Relaxed structures from a DFT study of a neutral Zn atom on In's site in clean InAs(111)B-2×2

They can include metastable forms and reference structures, such as a clean host or a free molecule. Learned potentials proposed many of the starting structures, and made any amorphous part.

A slab (As72H18In59Zn), relaxed in r2SCAN+rVV10 with the first 45 atoms held:
150
Lattice="14.8993 0 0 7.4496 12.9031 0 0 0 32.5" pbc="T T F"
H 13.459 0.086 6
H 0.794 1.204 6
H 8.095 3.011 6
H 6.009 4.388 6
H 8.244 5.505 6
H 15.544 7.312 6
H 13.459 8.689 6
H 15.694 9.806 6
H 8.095 11.613 6
As 0 0 6.51
As 7.45 4.301 6.51
As 14.899 8.602 6.51
H 7.45 0 7.4
H 3.725 2.151 7.4
H 11.175 2.151 7.4
H 14.899 4.301 7.4
H 3.725 6.452 7.4
H 11.175 6.452 7.4
H 7.45 8.602 7.4
H 11.175 10.753 7.4
H 18.624 10.753 7.4
In 0 0 9.15
In 7.45 0 9.15
In 3.725 2.151 9.15
In 11.175 2.151 9.15
In 7.45 4.301 9.15
In 14.899 4.301 9.15
In 3.725 6.452 9.15
In 11.175 6.452 9.15
In 7.45 8.602 9.15
In 14.899 8.602 9.15
In 11.175 10.753 9.15
In 18.624 10.753 9.15
As 2.483 0 10.028
As 9.933 0 10.028
As 6.208 2.151 10.028
As 13.658 2.151 10.028
As 2.483 4.301 10.028
As 9.933 4.301 10.028
As 6.208 6.452 10.028
As 13.658 6.452 10.028
As 9.933 8.602 10.028
As 17.383 8.602 10.028
As 6.208 10.753 10.028
As 13.658 10.753 10.028
In 9.917 -0.001 12.632
In 17.369 4.299 12.633
In 9.917 8.599 12.632
In 13.683 2.14 12.663
In 6.234 2.16 12.662
In 9.907 4.3 12.677
In 6.235 6.439 12.663
In 13.682 6.46 12.662
In 17.357 8.601 12.677
In 13.682 10.738 12.664
In 6.232 10.764 12.663
In 9.907 12.902 12.677
As 4.972 -0.001 13.512
As 12.405 0.003 13.484
As 4.96 4.301 13.485
As 12.421 4.301 13.513
As 4.972 8.602 13.512
As 12.406 8.599 13.485
As 8.697 2.139 13.577
As 1.248 2.161 13.577
As 16.147 6.44 13.575
As 8.698 6.461 13.58
As 8.696 10.741 13.575
As 16.147 10.763 13.577
In 12.413 0.006 16.09
In 4.982 4.296 16.09
In 12.414 8.587 16.09
In 8.692 2.142 16.218
In 16.139 2.159 16.218
In 12.426 4.298 16.17
In 16.139 6.436 16.215
In 8.693 6.452 16.222
In 4.984 8.599 16.168
In 8.688 10.737 16.215
In 16.137 10.761 16.218
In 12.433 12.899 16.168
As 14.861 0 17.028
As 11.196 2.132 17.036
As 3.751 2.176 17.018
As 3.752 6.424 17.015
As 11.197 6.47 17.04
As 14.862 8.6 17.029
As 11.2 10.724 17.015
As 18.65 10.779 17.017
As 7.444 0.002 17.139
As 7.42 4.3 17.051
As 14.891 4.301 17.139
As 7.444 8.6 17.139
In 3.79 6.362 19.648
In 11.231 10.658 19.648
In 18.677 10.833 19.649
In 14.803 0 19.657
In 11.202 2.117 19.675
In 3.787 2.223 19.65
In 7.418 4.292 19.688
In 11.204 6.472 19.68
In 14.805 8.591 19.659
In 7.455 0.005 19.803
In 14.89 4.297 19.803
In 7.456 8.587 19.802
As 17.387 8.599 20.15
As 9.935 12.898 20.15
As 9.935 4.301 20.354
As 9.955 0.007 20.676
As 13.645 2.138 20.69
As 6.204 2.168 20.696
As 2.498 4.299 20.672
As 6.207 6.431 20.691
As 13.647 6.465 20.696
As 9.955 8.594 20.677
As 13.656 10.742 20.685
As 21.103 10.762 20.689
Zn 9.941 4.292 22.716
In 17.389 8.597 22.7
In 9.938 12.897 22.701
In 10.125 0.055 23.368
In 13.517 2.014 23.379
In 6.172 2.338 23.388
In 2.721 4.291 23.357
In 6.177 6.247 23.381
In 13.516 6.578 23.388
In 10.128 8.526 23.37
In 13.549 10.542 23.367
In 20.995 10.951 23.371
As 8.829 2.381 23.795
As 12.15 4.299 23.799
As 8.833 6.209 23.797
As 4.846 0.002 23.882
As 1.301 2.032 23.876
As 16.202 6.558 23.879
As 19.748 8.591 23.882
As 16.216 10.644 23.875
As 8.764 10.849 23.878
As 12.404 0.018 24.657
As 4.981 4.302 24.658
As 12.406 8.588 24.659
As 1.767 1.237 26.146
As 9.219 3.05 26.117
As 11.372 4.294 26.119
As 9.22 5.537 26.119
As 16.668 7.353 26.148
As 16.67 9.844 26.146
As 9.217 11.648 26.148
As 18.828 8.598 26.15
As 11.375 12.896 26.15

A slab (As72H18In59Zn, net moment 1 μB), relaxed in r2SCAN+rVV10 with the first 45 atoms held:
150
Lattice="14.8993 0 0 7.4496 12.9031 0 0 0 32.5" pbc="T T F"
H 13.459 0.086 6
H 0.794 1.204 6
H 8.095 3.011 6
H 6.009 4.388 6
H 8.244 5.505 6
H 15.544 7.312 6
H 13.459 8.689 6
H 15.694 9.806 6
H 8.095 11.613 6
As 0 0 6.51
As 7.45 4.301 6.51
As 14.899 8.602 6.51
H 7.45 0 7.4
H 3.725 2.151 7.4
H 11.175 2.151 7.4
H 14.899 4.301 7.4
H 3.725 6.452 7.4
H 11.175 6.452 7.4
H 7.45 8.602 7.4
H 11.175 10.753 7.4
H 18.624 10.753 7.4
In 0 0 9.15
In 7.45 0 9.15
In 3.725 2.151 9.15
In 11.175 2.151 9.15
In 7.45 4.301 9.15
In 14.899 4.301 9.15
In 3.725 6.452 9.15
In 11.175 6.452 9.15
In 7.45 8.602 9.15
In 14.899 8.602 9.15
In 11.175 10.753 9.15
In 18.624 10.753 9.15
As 2.483 0 10.028
As 9.933 0 10.028
As 6.208 2.151 10.028
As 13.658 2.151 10.028
As 2.483 4.301 10.028
As 9.933 4.301 10.028
As 6.208 6.452 10.028
As 13.658 6.452 10.028
As 9.933 8.602 10.028
As 17.383 8.602 10.028
As 6.208 10.753 10.028
As 13.658 10.753 10.028
In 9.915 0.002 12.632
In 17.366 4.302 12.632
In 9.916 8.603 12.632
In 13.681 2.141 12.662
In 6.233 2.161 12.663
In 9.903 4.301 12.677
In 6.233 6.443 12.662
In 13.684 6.462 12.664
In 17.358 8.6 12.677
In 13.683 10.742 12.662
In 6.232 10.763 12.663
In 9.906 12.901 12.678
As 4.971 -0.001 13.51
As 12.407 0.001 13.475
As 4.958 4.302 13.475
As 12.419 4.301 13.508
As 4.972 8.602 13.514
As 12.407 8.602 13.475
As 8.696 2.141 13.581
As 1.247 2.161 13.573
As 16.149 6.44 13.581
As 8.697 6.463 13.576
As 8.696 10.74 13.58
As 16.149 10.762 13.571
In 12.415 0.001 16.078
In 4.97 4.306 16.079
In 12.418 8.601 16.078
In 8.685 2.147 16.224
In 16.135 2.159 16.212
In 12.42 4.303 16.162
In 16.143 6.443 16.223
In 8.684 6.464 16.217
In 4.984 8.6 16.17
In 8.686 10.741 16.222
In 16.144 10.755 16.21
In 12.429 12.9 16.165
As 14.86 0 17.026
As 11.199 2.124 17.017
As 3.75 2.177 17.003
As 7.408 4.307 17.038
As 3.757 6.425 17.027
As 11.198 6.48 17.013
As 14.862 8.601 17.028
As 11.201 10.724 17.014
As 18.653 10.778 17.013
As 14.885 4.3 17.121
As 7.443 8.6 17.147
As 14.897 12.896 17.121
In 11.222 2.072 19.649
In 3.774 2.223 19.633
In 11.221 6.539 19.645
In 11.226 10.665 19.645
In 18.688 10.83 19.645
In 7.344 4.348 19.672
In 3.822 6.388 19.663
In 14.806 8.597 19.657
In 22.246 12.897 19.654
In 14.876 4.302 19.775
In 7.433 8.575 19.811
In 14.91 12.885 19.775
As 9.931 4.305 20.143
As 17.388 8.601 20.143
As 9.932 12.899 20.143
As 6.216 2.153 20.631
As 2.486 4.307 20.618
As 13.65 2.139 20.686
As 13.647 6.462 20.687
As 9.943 8.605 20.679
As 13.654 10.739 20.685
As 21.108 10.758 20.693
As 17.402 12.898 20.674
As 6.203 6.442 20.793
In 9.902 4.363 22.688
In 17.454 8.605 22.687
In 9.928 12.894 22.686
In 6.179 2.227 23.304
In 2.568 4.312 23.293
Zn 6.232 6.497 23.307
In 13.515 1.963 23.363
In 13.529 6.646 23.367
In 10.14 8.569 23.367
In 13.565 10.535 23.362
In 20.98 10.915 23.378
In 17.619 12.887 23.357
As 1.293 2.021 23.885
As 8.799 2.271 23.874
As 12.256 4.312 23.883
As 8.671 6.36 23.864
As 16.196 6.602 23.873
As 19.798 8.539 23.867
As 16.231 10.619 23.88
As 8.759 10.864 23.884
As 12.28 12.881 23.886
As 5.065 4.469 24.043
As 12.406 8.603 24.674
As 19.87 12.896 24.674
As 9.188 3.082 26.149
As 9.175 5.577 26.125
As 16.7 7.348 26.148
As 18.866 8.584 26.128
As 16.715 9.841 26.148
As 3.93 0.004 26.159
As 1.77 1.253 26.157
As 11.339 4.343 26.151
As 9.222 11.665 26.15

A slab (As72H18In59Zn), relaxed in r2SCAN+rVV10 with the first 45 atoms held:
150
Lattice="14.8993 0 0 7.4496 12.9031 0 0 0 32.5" pbc="T T F"
H 13.459 0.086 6
H 0.794 1.204 6
H 8.095 3.011 6
H 6.009 4.388 6
H 8.244 5.505 6
H 15.544 7.312 6
H 13.459 8.689 6
H 15.694 9.806 6
H 8.095 11.613 6
As 0 0 6.51
As 7.45 4.301 6.51
As 14.899 8.602 6.51
H 7.45 0 7.4
H 3.725 2.151 7.4
H 11.175 2.151 7.4
H 14.899 4.301 7.4
H 3.725 6.452 7.4
H 11.175 6.452 7.4
H 7.45 8.602 7.4
H 11.175 10.753 7.4
H 18.624 10.753 7.4
In 0 0 9.15
In 7.45 0 9.15
In 3.725 2.151 9.15
In 11.175 2.151 9.15
In 7.45 4.301 9.15
In 14.899 4.301 9.15
In 3.725 6.452 9.15
In 11.175 6.452 9.15
In 7.45 8.602 9.15
In 14.899 8.602 9.15
In 11.175 10.753 9.15
In 18.624 10.753 9.15
As 2.483 0 10.028
As 9.933 0 10.028
As 6.208 2.151 10.028
As 13.658 2.151 10.028
As 2.483 4.301 10.028
As 9.933 4.301 10.028
As 6.208 6.452 10.028
As 13.658 6.452 10.028
As 9.933 8.602 10.028
As 17.383 8.602 10.028
As 6.208 10.753 10.028
As 13.658 10.753 10.028
In 9.912 0.005 12.634
In 17.375 4.298 12.634
In 9.913 8.592 12.634
In 13.684 2.14 12.662
In 6.236 2.163 12.662
In 9.902 4.3 12.677
In 6.238 6.434 12.663
In 13.684 6.458 12.662
In 17.36 8.601 12.677
In 13.683 10.741 12.662
In 6.232 10.76 12.662
In 9.91 12.9 12.677
As 4.973 0.002 13.512
As 12.405 0.001 13.476
As 4.963 4.301 13.493
As 12.419 4.301 13.51
As 4.974 8.599 13.513
As 12.406 8.601 13.476
As 8.694 2.145 13.59
As 1.249 2.161 13.577
As 16.148 6.439 13.575
As 8.695 6.457 13.594
As 8.697 10.739 13.575
As 16.147 10.765 13.576
In 12.412 0.002 16.079
In 5.028 4.293 16.1
In 12.414 8.59 16.079
In 4.986 0.003 16.169
In 1.248 2.158 16.218
In 8.661 2.19 16.236
In 12.423 4.297 16.167
In 8.664 6.406 16.241
In 16.149 6.434 16.215
In 4.988 8.589 16.17
In 8.689 10.728 16.216
In 16.137 10.769 16.216
As 11.187 2.126 17.015
As 3.756 2.185 17.016
As 3.758 6.414 17.014
As 11.19 6.476 17.017
As 14.862 8.603 17.018
As 11.203 10.726 17.01
As 18.651 10.778 17.011
As 22.309 12.901 17.019
As 7.448 0.013 17.138
As 14.89 4.3 17.133
As 7.448 8.591 17.14
As 7.404 4.303 17.182
Zn 7.367 4.291 19.641
In 3.845 6.351 19.649
In 14.812 8.597 19.646
In 11.233 10.66 19.642
In 18.677 10.83 19.643
In 22.26 12.895 19.646
In 11.198 2.124 19.65
In 3.841 2.23 19.652
In 11.197 6.463 19.654
In 7.432 0.052 19.803
In 14.907 4.295 19.794
In 7.434 8.539 19.806
As 2.499 0.008 20.129
As 9.793 4.299 20.101
As 17.401 8.582 20.129
As 6.282 2.293 20.621
As 6.286 6.308 20.621
As 9.949 0.012 20.657
As 13.64 2.138 20.671
As 2.511 4.297 20.656
As 13.642 6.46 20.673
As 9.951 8.588 20.657
As 6.209 10.747 20.674
As 13.665 10.756 20.672
In 9.915 4.301 22.642
In 17.387 8.604 22.676
In 9.936 12.898 22.676
In 10.156 0.008 23.336
In 6.1 2.355 23.283
In 2.722 4.296 23.334
In 6.1 6.237 23.284
In 10.157 8.584 23.336
In 13.548 10.56 23.348
In 13.551 1.96 23.35
In 13.551 6.636 23.352
In 20.999 10.938 23.351
As 12.268 4.298 23.849
As 4.84 0.008 23.857
As 1.314 2.032 23.867
As 8.757 2.271 23.865
As 8.756 6.326 23.868
As 16.215 6.564 23.866
As 19.741 8.588 23.856
As 16.214 10.637 23.868
As 8.765 10.861 23.866
As 4.982 4.298 24.638
As 12.416 8.6 24.652
As 19.865 12.902 24.651
As 3.933 0.002 26.129
As 1.772 1.239 26.136
As 9.22 3.053 26.135
As 11.377 4.298 26.127
As 9.221 5.543 26.138
As 16.674 7.353 26.136
As 18.837 8.59 26.129
As 16.683 9.844 26.136
As 9.228 11.651 26.135

A slab (As72H18In59Zn), relaxed in r2SCAN+rVV10 with the first 45 atoms held:
150
Lattice="14.8993 0 0 7.4496 12.9031 0 0 0 32.5" pbc="T T F"
H 13.459 0.086 6
H 0.794 1.204 6
H 8.095 3.011 6
H 6.009 4.388 6
H 8.244 5.505 6
H 15.544 7.312 6
H 13.459 8.689 6
H 15.694 9.806 6
H 8.095 11.613 6
As 0 0 6.51
As 7.45 4.301 6.51
As 14.899 8.602 6.51
H 7.45 0 7.4
H 3.725 2.151 7.4
H 11.175 2.151 7.4
H 14.899 4.301 7.4
H 3.725 6.452 7.4
H 11.175 6.452 7.4
H 7.45 8.602 7.4
H 11.175 10.753 7.4
H 18.624 10.753 7.4
In 0 0 9.15
In 7.45 0 9.15
In 3.725 2.151 9.15
In 11.175 2.151 9.15
In 7.45 4.301 9.15
In 14.899 4.301 9.15
In 3.725 6.452 9.15
In 11.175 6.452 9.15
In 7.45 8.602 9.15
In 14.899 8.602 9.15
In 11.175 10.753 9.15
In 18.624 10.753 9.15
As 2.483 0 10.028
As 9.933 0 10.028
As 6.208 2.151 10.028
As 13.658 2.151 10.028
As 2.483 4.301 10.028
As 9.933 4.301 10.028
As 6.208 6.452 10.028
As 13.658 6.452 10.028
As 9.933 8.602 10.028
As 17.383 8.602 10.028
As 6.208 10.753 10.028
As 13.658 10.753 10.028
In 17.368 4.298 12.631
In 9.912 8.6 12.631
In 17.369 12.9 12.631
In 13.684 2.136 12.662
In 6.232 2.159 12.662
In 9.905 4.305 12.68
In 6.238 6.444 12.662
In 13.684 6.461 12.662
In 17.367 8.599 12.68
In 13.685 10.739 12.662
In 6.237 10.755 12.662
In 9.905 12.893 12.68
As 4.959 4.303 13.475
As 12.421 4.301 13.511
As 4.978 8.601 13.528
As 12.405 8.602 13.475
As 12.422 12.901 13.512
As 19.859 12.901 13.477
As 8.696 2.14 13.574
As 1.248 2.159 13.577
As 16.148 6.44 13.575
As 8.695 6.467 13.591
As 8.695 10.736 13.59
As 16.149 10.762 13.577
In 4.974 4.303 16.079
In 12.412 8.597 16.079
In 19.876 12.888 16.08
In 1.239 2.147 16.218
In 8.688 2.145 16.214
In 12.427 4.303 16.167
In 16.149 6.439 16.215
In 8.661 6.508 16.237
In 5.041 8.595 16.192
In 8.665 10.687 16.237
In 16.149 10.755 16.218
In 12.427 12.891 16.169
As 11.202 2.121 17.008
As 3.753 2.179 17.009
As 7.415 4.313 17.026
As 3.758 6.432 17.016
As 11.187 6.481 17.014
As 14.859 8.601 17.02
As 11.191 10.723 17.016
As 18.659 10.77 17.017
As 22.315 12.891 17.027
As 7.445 0 17.133
As 14.892 4.301 17.132
As 7.442 8.604 17.284
In 11.233 2.063 19.638
In 3.782 2.223 19.641
In 11.189 6.569 19.648
In 14.808 8.596 19.649
In 7.34 4.353 19.657
In 3.842 6.374 19.652
In 11.196 10.619 19.652
In 18.738 10.808 19.652
In 22.246 12.838 19.659
In 14.9 4.294 19.793
Zn 7.455 8.591 19.777
In 14.903 12.899 19.794
As 9.932 4.303 20.125
As 17.391 8.597 20.125
As 9.937 12.894 20.125
As 6.278 6.569 20.625
As 9.802 8.603 20.612
As 6.278 10.635 20.626
As 13.662 2.117 20.671
As 6.213 2.181 20.674
As 2.512 4.314 20.658
As 13.631 6.465 20.672
As 13.637 10.738 20.674
As 17.414 12.885 20.66
In 9.931 4.307 22.671
In 17.394 8.603 22.671
In 9.93 12.895 22.672
In 2.711 4.301 23.339
In 6.103 6.259 23.272
In 13.544 6.648 23.349
In 10.158 8.595 23.262
In 21.008 10.932 23.274
In 17.611 12.895 23.343
In 13.55 1.953 23.351
In 6.101 2.347 23.352
In 13.544 10.556 23.353
As 4.831 0.004 23.872
As 1.315 2.033 23.864
As 8.767 2.265 23.868
As 12.282 4.298 23.866
As 8.761 6.336 23.865
As 16.209 6.571 23.863
As 19.737 8.599 23.869
As 16.208 10.63 23.869
As 8.762 10.862 23.866
As 4.979 4.328 24.632
As 12.385 8.602 24.635
As 19.882 12.875 24.629
As 3.92 0 26.142
As 1.762 1.246 26.136
As 9.221 3.052 26.14
As 11.379 4.298 26.138
As 9.222 5.542 26.133
As 16.664 7.35 26.136
As 18.822 8.595 26.136
As 16.667 9.842 26.14
As 9.215 11.658 26.134

A slab (As72H18In59Zn), relaxed in r2SCAN+rVV10 with the first 45 atoms held:
150
Lattice="14.8993 0 0 7.4496 12.9031 0 0 0 32.5" pbc="T T F"
H 13.459 0.086 6
H 0.794 1.204 6
H 8.095 3.011 6
H 6.009 4.388 6
H 8.244 5.505 6
H 15.544 7.312 6
H 13.459 8.689 6
H 15.694 9.806 6
H 8.095 11.613 6
As 0 0 6.51
As 7.45 4.301 6.51
As 14.899 8.602 6.51
H 7.45 0 7.4
H 3.725 2.151 7.4
H 11.175 2.151 7.4
H 14.899 4.301 7.4
H 3.725 6.452 7.4
H 11.175 6.452 7.4
H 7.45 8.602 7.4
H 11.175 10.753 7.4
H 18.624 10.753 7.4
In 0 0 9.15
In 7.45 0 9.15
In 3.725 2.151 9.15
In 11.175 2.151 9.15
In 7.45 4.301 9.15
In 14.899 4.301 9.15
In 3.725 6.452 9.15
In 11.175 6.452 9.15
In 7.45 8.602 9.15
In 14.899 8.602 9.15
In 11.175 10.753 9.15
In 18.624 10.753 9.15
As 2.483 0 10.028
As 9.933 0 10.028
As 6.208 2.151 10.028
As 13.658 2.151 10.028
As 2.483 4.301 10.028
As 9.933 4.301 10.028
As 6.208 6.452 10.028
As 13.658 6.452 10.028
As 9.933 8.602 10.028
As 17.383 8.602 10.028
As 6.208 10.753 10.028
As 13.658 10.753 10.028
In 9.916 0.005 12.63
In 17.379 4.297 12.631
In 9.893 8.544 12.637
In 13.679 2.144 12.661
In 6.238 2.164 12.661
In 9.881 4.349 12.683
In 6.293 6.434 12.668
In 13.677 6.459 12.661
In 17.37 8.595 12.677
In 13.68 10.73 12.661
In 6.24 10.75 12.662
In 9.908 12.888 12.676
As 4.975 0 13.507
As 4.966 4.311 13.475
As 12.408 4.304 13.509
As 4.983 8.589 13.51
As 12.395 8.6 13.474
As 19.858 12.901 13.47
As 1.248 2.159 13.568
As 8.702 2.154 13.57
As 16.145 6.439 13.569
As 8.703 10.726 13.571
As 16.149 10.763 13.568
As 8.696 6.465 13.711
In 5.036 4.297 16.081
In 12.387 8.542 16.081
In 19.869 12.9 16.071
In 8.669 2.195 16.211
In 16.141 2.153 16.205
In 12.393 4.345 16.166
In 16.147 6.433 16.207
Zn 8.692 6.454 16.18
In 5.046 8.58 16.169
In 8.675 10.676 16.212
In 16.143 10.756 16.205
In 12.434 12.89 16.161
As 11.045 6.478 16.946
As 11.195 2.131 16.993
As 3.761 2.187 16.994
As 7.49 4.435 16.957
As 3.762 6.418 16.994
As 14.848 8.598 17.005
As 11.2 10.712 16.993
As 18.664 10.763 16.994
As 22.319 12.883 17.005
As 7.454 0.017 17.119
As 14.874 4.301 17.119
As 7.523 8.469 17.071
In 11.228 2.072 19.62
In 3.784 2.224 19.623
In 7.36 4.308 19.567
In 3.795 6.364 19.621
In 11.218 6.53 19.558
In 14.805 8.594 19.631
In 11.228 10.654 19.62
In 18.685 10.828 19.622
In 22.254 12.893 19.63
In 7.458 8.585 19.715
In 7.449 -0.001 19.777
In 14.898 4.3 19.777
As 9.934 4.302 20.126
As 17.388 8.596 20.121
As 9.938 12.896 20.121
As 9.947 8.587 20.65
As 13.654 2.133 20.666
As 6.214 2.178 20.653
As 2.503 4.298 20.652
As 6.218 6.435 20.663
As 13.632 6.461 20.652
As 6.214 10.745 20.656
As 13.653 10.738 20.666
As 17.404 12.9 20.654
In 9.933 4.302 22.667
In 17.386 8.602 22.666
In 9.935 12.901 22.666
In 13.549 1.955 23.344
In 6.105 2.346 23.332
In 2.71 4.299 23.331
In 6.101 6.254 23.336
In 13.543 6.641 23.329
In 10.162 8.592 23.326
In 13.545 10.556 23.343
In 21.008 10.934 23.334
In 17.61 12.897 23.334
As 4.836 0.001 23.861
As 1.313 2.031 23.862
As 8.766 2.264 23.864
As 12.282 4.297 23.865
As 8.763 6.33 23.872
As 16.208 6.566 23.855
As 19.732 8.596 23.866
As 16.21 10.631 23.865
As 8.768 10.865 23.864
As 4.968 4.298 24.644
As 12.416 8.595 24.645
As 19.872 12.892 24.64
As 3.929 0.001 26.132
As 1.77 1.244 26.132
As 9.22 3.046 26.137
As 11.378 4.292 26.137
As 9.221 5.537 26.141
As 16.661 7.348 26.128
As 18.819 8.592 26.135
As 16.665 9.84 26.135
As 9.223 11.656 26.134

A slab (As72H18In59Zn), relaxed in r2SCAN+rVV10 with the first 45 atoms held:
150
Lattice="14.8993 0 0 7.4496 12.9031 0 0 0 32.5" pbc="T T F"
H 13.459 0.086 6
H 0.794 1.204 6
H 8.095 3.011 6
H 6.009 4.388 6
H 8.244 5.505 6
H 15.544 7.312 6
H 13.459 8.689 6
H 15.694 9.806 6
H 8.095 11.613 6
As 0 0 6.51
As 7.45 4.301 6.51
As 14.899 8.602 6.51
H 7.45 0 7.4
H 3.725 2.151 7.4
H 11.175 2.151 7.4
H 14.899 4.301 7.4
H 3.725 6.452 7.4
H 11.175 6.452 7.4
H 7.45 8.602 7.4
H 11.175 10.753 7.4
H 18.624 10.753 7.4
In 0 0 9.15
In 7.45 0 9.15
In 3.725 2.151 9.15
In 11.175 2.151 9.15
In 7.45 4.301 9.15
In 14.899 4.301 9.15
In 3.725 6.452 9.15
In 11.175 6.452 9.15
In 7.45 8.602 9.15
In 14.899 8.602 9.15
In 11.175 10.753 9.15
In 18.624 10.753 9.15
As 2.483 0 10.028
As 9.933 0 10.028
As 6.208 2.151 10.028
As 13.658 2.151 10.028
As 2.483 4.301 10.028
As 9.933 4.301 10.028
As 6.208 6.452 10.028
As 13.658 6.452 10.028
As 9.933 8.602 10.028
As 17.383 8.602 10.028
As 6.208 10.753 10.028
As 13.658 10.753 10.028
In 9.912 0.004 12.63
In 2.532 4.294 12.637
In 9.913 8.589 12.63
In 2.463 0.003 12.677
In 13.695 2.137 12.661
In 6.201 2.21 12.668
In 9.901 4.298 12.676
In 6.207 6.383 12.669
In 13.694 6.454 12.661
In 17.364 8.591 12.677
In 6.231 10.748 12.661
In 13.681 10.748 12.661
As 4.976 0.014 13.508
As 12.406 -0.001 13.467
As 12.42 4.299 13.506
As 4.977 8.586 13.509
As 12.409 8.601 13.467
As 8.679 2.142 13.569
As 1.256 2.172 13.572
As 4.956 4.303 13.631
As 16.156 6.428 13.57
As 8.683 6.46 13.573
As 8.698 10.741 13.568
As 16.147 10.762 13.57
Zn 4.976 4.287 16.059
In 12.424 8.594 16.068
In 19.871 12.893 16.068
In 4.96 0.053 16.165
In 1.303 2.161 16.215
In 8.651 2.185 16.21
In 12.44 4.292 16.16
In 8.654 6.405 16.215
In 16.204 6.42 16.211
In 4.965 8.533 16.167
In 8.69 10.73 16.206
In 16.137 10.763 16.206
As 3.823 2.308 16.942
As 3.827 6.29 16.945
As 14.872 0.011 17.003
As 11.181 2.121 16.991
As 7.262 4.303 16.953
As 11.185 6.474 16.992
As 14.877 8.586 17.003
As 11.21 10.74 16.991
As 18.656 10.759 16.993
As 7.437 0.011 17.12
As 14.904 4.298 17.12
As 7.441 8.591 17.121
In 11.23 2.069 19.619
In 3.786 2.238 19.56
In 7.341 4.299 19.568
In 3.791 6.351 19.564
In 11.228 6.524 19.62
In 14.811 8.598 19.628
In 11.229 10.669 19.619
In 18.678 10.825 19.621
In 22.26 12.897 19.628
In 7.445 0.006 19.777
In 14.911 4.296 19.777
In 7.445 8.588 19.778
As 2.494 0.008 20.11
As 9.92 4.298 20.111
As 17.395 8.585 20.111
As 2.515 4.297 20.646
As 13.654 2.135 20.664
As 6.197 2.172 20.657
As 6.199 6.426 20.662
As 13.654 6.461 20.664
As 9.952 8.599 20.654
As 13.655 10.738 20.665
As 21.103 10.762 20.667
As 17.401 12.9 20.652
In 2.49 0.008 22.656
In 9.924 4.301 22.656
In 17.391 8.592 22.657
In 13.549 1.957 23.341
In 6.098 2.348 23.33
In 2.717 4.299 23.321
In 6.095 6.251 23.336
In 13.549 6.642 23.339
In 10.159 8.597 23.334
In 13.546 10.558 23.342
In 21.002 10.941 23.344
In 17.608 12.896 23.332
As 4.834 0.002 23.861
As 1.313 2.035 23.858
As 8.761 2.264 23.858
As 12.276 4.299 23.852
As 8.76 6.332 23.864
As 16.213 6.564 23.857
As 19.734 8.597 23.866
As 16.213 10.625 23.854
As 8.767 10.874 23.855
As 4.966 4.297 24.648
As 12.417 8.599 24.647
As 19.866 12.901 24.646
As 3.924 0.001 26.131
As 1.767 1.248 26.128
As 9.221 3.048 26.13
As 11.378 4.294 26.126
As 9.222 5.539 26.132
As 16.663 7.349 26.128
As 18.819 8.596 26.134
As 16.663 9.841 26.127
As 9.218 11.66 26.128
